We ran r2SCAN on rhombohedral DySiO (R-3m) (remark: 4f moments left out) and found that its magnetization M is 0.00 μB/atom.

We ran r2SCAN+U on orthorhombic BaYb2CoO5 (Pnma) (remark: the magnetic order is undecided) and found that its magnetization M is 0.33 μB/atom.